Computed values

B2 TmZn
functional: RPBE
electronic density of states near the Fermi level (within about 0.2 eV): 3.549 states/eV per atom
mean Fermi velocity ⟨vF⟩: 0.861 10⁵ m/s
spin polarization near the Fermi level: -80.65 %
largest local magnetic moment (spin contribution): 1.575 Bohr magnetons

Ni3 Pt1 Si4 in Pm, -1.5% (100) biaxial strain
functional: GGA-PBE
electronic density of states near the Fermi level (within about 0.2 eV): 0.293 states/eV per atom
total energy per atom referenced to zero strain: 5.479 meV/atom
average of the two in-plane principal stresses (tension taken as positive): -4.416 GPa

C2 Mo3 N2 Nb1 in Pm, -0.8% (010) biaxial strain
functional: r²SCAN
electronic density of states near the Fermi level (within about 0.2 eV): 0.258 states/eV per atom
total energy per atom referenced to zero strain: 3.506 meV/atom
average of the two in-plane principal stresses (tension taken as positive): -6.431 GPa

MAX-phase Mo2GaC
functional: r²SCAN
electronic density of states near the Fermi level (within about 0.2 eV): 0.518 states/eV per atom

Ge1 Sb2 Se4 in R-3m
functional: LDA
electronic density of states near the Fermi level (within about 0.2 eV): 0.345 states/eV per atom

Ge1 In1 Sb1 Te4 in I-4m2
functional: GGA-PBEsol
electronic density of states near the Fermi level (within about 0.2 eV): 0.390 states/eV per atom

Fe in Fm-3m
functional: PW91
remark: doubtful
electronic density of states near the Fermi level (within about 0.2 eV): 1.612 states/eV per atom
mean Fermi velocity ⟨vF⟩: 3.778 10⁵ m/s

HfZrCN in R3m
functional: LAK
electronic density of states near the Fermi level (within about 0.2 eV): 0.226 states/eV per atom

Cu1 F1 Mg1 N1 in P3m1
functional: GGA-PBEsol
electronic density of states near the Fermi level (within about 0.2 eV): 1.171 states/eV per atom
mean Fermi velocity ⟨vF⟩: 1.211 10⁵ m/s

Co1 Ni1 Pd1 in P3m1
functional: optB88-vdW
electronic density of states near the Fermi level (within about 0.2 eV): 1.202 states/eV per atom
mean Fermi velocity ⟨vF⟩: 3.048 10⁵ m/s
spin polarization near the Fermi level: -72.46 %
largest local magnetic moment (spin contribution): 1.777 Bohr magnetons

ordered Hf0.5Zr0.5NiSi2 in Pm
functional: RPBE
electronic density of states near the Fermi level (within about 0.2 eV): 0.271 states/eV per atom

C1 Ge1 in Pmma
functional: r²SCAN
electronic density of states near the Fermi level (within about 0.2 eV): 0.188 states/eV per atom

austenitic Ni2MnGa, +1.5% strain along [111], no Poisson relaxation
functional: GGA-PBE
electronic density of states near the Fermi level (within about 0.2 eV): 0.683 states/eV per atom
mean Fermi velocity ⟨vF⟩: 4.228 10⁵ m/s
spin polarization near the Fermi level: -33.46 %
largest local magnetic moment (spin contribution): 3.251 Bohr magnetons
experiment: unstrained Ni2MnGa (L2_1 austenite, Fm-3m): ordered moment 3.84 μB (for Mn, neutron diffraction)

ordered ZrSnTe1.5Se2.5, ultrathin sheet
functional: PW91
electronic density of states near the Fermi level (within about 0.2 eV): 0.203 states/eV per atom

FeNi in P4/mmm, on the lattice of FePd
functional: GGA-PBE
electronic density of states near the Fermi level (within about 0.2 eV): 0.882 states/eV per atom
mean Fermi velocity ⟨vF⟩: 3.873 10⁵ m/s
spin polarization near the Fermi level: -61.77 %
largest local magnetic moment (spin contribution): 2.912 Bohr magnetons
isotropically averaged Drude plasma energy: 6.136 eV
ab-plane unscreened plasma frequency: 6.178 eV
experiment: unstrained Fe0.5Ni0.5 (alloy, Fm-3m): ordered moment 2.54 μB (single crystal, for Fe, 300 K, disordered, neutron scattering)

ordered Zr0.5Ti0.5Si2 in F222, +1.6% (010) biaxial strain
functional: MS2
electronic density of states near the Fermi level (within about 0.2 eV): 0.344 states/eV per atom
total energy per atom referenced to zero strain: 9.637 meV/atom
average of the two in-plane principal stresses (tension taken as positive): 6.166 GPa

B2 Co1 Fe1 in P21/m, under uniaxial strain of +3% in the [100] direction
functional: r²SCAN+rVV10
remark: doubtful
electronic density of states near the Fermi level (within about 0.2 eV): 0.434 states/eV per atom
spin polarization near the Fermi level: -43.69 %
largest local magnetic moment (spin contribution): 1.794 Bohr magnetons
total energy per atom referenced to zero strain: 5.910 meV/atom
applied uniaxial stress (σ > 0 for tension): 7.829 GPa

Ga2 Ni3 Sn2 in Cm
functional: GGA-PBE
electronic density of states near the Fermi level (within about 0.2 eV): 0.478 states/eV per atom

Fe1 Pd1 in R-3m, -3% (10-10) biaxial strain
functional: GGA-PBE
electronic density of states near the Fermi level (within about 0.2 eV): 0.948 states/eV per atom
mean Fermi velocity ⟨vF⟩: 3.624 10⁵ m/s
spin polarization near the Fermi level: -72.00 %
largest local magnetic moment (spin contribution): 2.978 Bohr magnetons
total energy per atom referenced to zero strain: 23.02 meV/atom
average of the two in-plane principal stresses (tension taken as positive): -9.004 GPa
experiment: unstrained Fe1 Pd1 (CuAuI type, P4/mmm): ordered moment 2.85 μB (for Fe)

ordered Ga0.5Al0.5Sb in C2/m, -1% (001) biaxial strain
functional: r²SCAN
remark: doubtful: the k-mesh, or the interpolation on it, may be too coarse
electronic density of states near the Fermi level (within about 0.2 eV): 0.318 states/eV per atom
mean Fermi velocity ⟨vF⟩: 10.48 10⁵ m/s

Nb1 V1 W2 in P2/m
functional: GGA-PBE
electronic density of states near the Fermi level (within about 0.2 eV): 0.786 states/eV per atom

C1 Hf1 N4 Ti4 in R3m, -2.25% (0001) biaxial strain
functional: LDA
electronic density of states near the Fermi level (within about 0.2 eV): 0.334 states/eV per atom
total energy per atom referenced to zero strain: 17.83 meV/atom
average of the two in-plane principal stresses (tension taken as positive): -13.57 GPa

C5 Ta3 Zr2 in I4/mmm
functional: optB88-vdW
electronic density of states near the Fermi level (within about 0.2 eV): 0.304 states/eV per atom

Cu2 O1 Se1 in P-4m2, -1.6% (001) biaxial strain
functional: GGA-PBE
electronic density of states near the Fermi level (within about 0.2 eV): 0.437 states/eV per atom
mean Fermi velocity ⟨vF⟩: 4.564 10⁵ m/s
total energy per atom referenced to zero strain: 2.733 meV/atom
average of the two in-plane principal stresses (tension taken as positive): -1.657 GPa